Simulation summary

Compound  Symmetry  System  Functional  Result
TiPtAg  I4mm, #107  -  HSE06  frequency of the lowest Γ-point optical mode (negative values denote imaginary frequencies) 129.2 cm⁻¹
PdAg2  P-3m1, #164  -  r²SCAN  frequency of the lowest Γ-point optical mode (negative values denote imaginary frequencies) 68.61 cm⁻¹
Mo2RuAl  P4mm, #99  -  PET-OMAD-S (machine-learned potential)  frequency of the lowest Γ-point optical mode (negative values denote imaginary frequencies) 97.02 cm⁻¹
IrAl7  Pmmm, #47  -  PBEsol  frequency of the lowest Γ-point optical mode (negative values denote imaginary frequencies) 85.42 cm⁻¹
strontium trisulfide  Aea2, #41  -  HSE06  frequency of the lowest Γ-point optical mode (negative values denote imaginary frequencies) 13.26 cm⁻¹
AgAuS2  C2/m, #12  uniaxial [100] strain of +2%, laterally clamped  LDA  frequency of the lowest Γ-point optical mode (negative values denote imaginary frequencies) 51.97 cm⁻¹
silver(I) carbonate  P21/m, #11  under 10 GPa pressure  PBEsol  frequency of the lowest Γ-point optical mode (negative values denote imaginary frequencies) 23.03 cm⁻¹
FeRhF6  R-3, #148  -  r²SCAN  frequency of the lowest Γ-point optical mode (negative values denote imaginary frequencies) 151.0 cm⁻¹
cubic titanium monocarbide  -  uniaxial strain ε = +2% along [111]  LDA  frequency of the lowest Γ-point optical mode (negative values denote imaginary frequencies) 534.5 cm⁻¹
half-Heusler MgPtSn  -  -  LDA  frequency of the lowest Γ-point optical mode (negative values denote imaginary frequencies) 147.9 cm⁻¹
Ta2CrIr  P4/mmm  at 8 GPa  r²SCAN  frequency of the lowest Γ-point optical mode (negative values denote imaginary frequencies) 115.5 cm⁻¹
TiPtSi  F-43m, #216  under 2 GPa pressure  PBEsol  frequency of the lowest Γ-point optical mode (negative values denote imaginary frequencies) 263.9 cm⁻¹; average κL at 300 K 34.20 W m-1 K-1; isotropic average of the lattice thermal conductivity tensor at 300 K in the absence of isotopic disorder 35.86 W m-1 K-1